DFT-r2SCAN run on Rb2AuBr in Cmcm finished: me* = 0.58 m_0
TASK run on Sr3S2Te in P-3m1 finished: me* = 0.41 m_0